When the (1 1 0) facet of AgGaOS (P21/c) (9.2 Å film) is calculated with DFT-LDA (remark: doubtful: it includes the strain energy of another functional's geometry), the surface formation energy is 0.43 J m⁻².

We ran DFT (PBEsol) on the (1 1 0) facet of Ti3Co2Al (P4/mmm) (8.0 Å film) and found that its surface formation energy is 1.95 J m⁻².

When the (11-20) facet of NaBC (P63/mmc) (7.0 Å film) is calculated with DFT-LDA (remark: doubtful: it includes the strain energy of another functional's geometry), the surface formation energy is 1.73 J m⁻².

We ran MS-B86bl on the (11-20) facet of Bi2Sb2Te3 (R-3m) (8.7 Å film) (remark: doubtful: it includes the strain energy of another functional's geometry) and found that its surface formation energy is 0.30 J m⁻².

We ran HISS+SOC on the (1 0 0) facet of Au2Zn2In (P4/mbm) (11.7 Å film) (remark: doubtful: it includes the strain energy of another functional's geometry) and found that its surface formation energy is 0.82 J m⁻².

We ran DFT (PBEsol) on the (010) surface of In6AsSb5 (Amm2) (8.9 Å film) and found that its surface formation energy is 0.46 J m⁻².

We ran r2SCAN meta-GGA on the (10-10) facet of Mg3Y3Pt2Al (P-62m) (12.9 Å film) and found that its surface formation energy is 1.25 J m⁻².

We ran r2SCAN meta-GGA on the (1 1 0) facet of HfVAu4 (P4/mmm) (7.4 Å film) (remark: doubtful) and found that its surface formation energy is 1.21 J m⁻².

When the (001) surface of Ti2W2C3 (C2/m) (15.4 Å film) is calculated with SOGGA (remark: doubtful: it includes the strain energy of another functional's geometry), the surface formation energy is 3.11 J m⁻².

When the (1 0 1) facet of Y2ScAu2 (P4/mbm) (11.8 Å film) is calculated with BLYP (remark: doubtful: it includes the strain energy of another functional's geometry), the surface formation energy is 1.03 J m⁻².

When the (11-20) surface of NiAgCu2In2 (P3m1) (8.8 Å film) is calculated with PET-OMat-S (machine-learned potential), the surface formation energy is 0.83 J m⁻².

We ran HSE06 hybrid DFT on the (1 1 0) facet of cubic ZnO2 (3.4 Å film) and found that its surface formation energy is 1.12 J m⁻².

When the (100) surface of ScHfSn (P4/nmm) (10.5 Å film) is calculated with HSE06 hybrid DFT (remark: doubtful: it includes the strain energy of another functional's geometry), the surface formation energy is 1.70 J m⁻².

We ran TM on the (10-10) surface of Hf2N (P-3m1) (8.3 Å film) (remark: doubtful: it includes the strain energy of another functional's geometry) and found that its surface formation energy is 3.02 J m⁻².

We ran DFT-LDA on the (0 1 0) facet of Sc2S3 (Fddd) (7.7 Å film) (remark: doubtful: it includes the strain energy of another functional's geometry) and found that its surface formation energy is 0.71 J m⁻².

When the (11-20) facet of PtPdNi2 (R-3m) (6.7 Å film) is calculated with r2SCAN meta-GGA, the surface formation energy is 2.03 J m⁻².

We ran DFT (PBEsol) on the (1 0 1) facet of Nb3Si2 (P4/mbm) (7.7 Å film) and found that its surface formation energy is 2.73 J m⁻².

When the (1 1 0) facet of Pb5S3Se2 (I4/mmm) (6.0 Å film) is calculated with HSE06 hybrid DFT, the surface formation energy is 0.09 J m⁻².

We ran HSE06 hybrid DFT on the (0 0 1) facet of Ag2Al (C2/c) (9.2 Å film) (remark: doubtful: it includes the strain energy of another functional's geometry) and found that its surface formation energy is 0.82 J m⁻².

We ran r2SCAN meta-GGA on the (1 0 1) facet of Ti2Ag (I4/mmm) (8.4 Å film) and found that its surface formation energy is 2.04 J m⁻².

When the (001) surface of ZrMoGe (Pnma) (12.4 Å film) is calculated with HSE12s (remark: doubtful: it includes the strain energy of another functional's geometry), the surface formation energy is 2.48 J m⁻².

We ran PET-OMAD-S (machine-learned potential) on the (100) surface of AgIn (P21/m) (13.0 Å film) and found that its surface formation energy is 0.58 J m⁻².

We ran HSE06 hybrid DFT on the (100) surface of Sr2Pt2Pd2P3 (I-4m2) (6.3 Å film) (remark: doubtful: it includes the strain energy of another functional's geometry) and found that its surface formation energy is 1.17 J m⁻².

When the (11-20) facet of La6RhCo2 (P-31m) (3.5 Å film) is calculated with AM05 (remark: doubtful: it includes the strain energy of another functional's geometry), the surface formation energy is 1.05 J m⁻².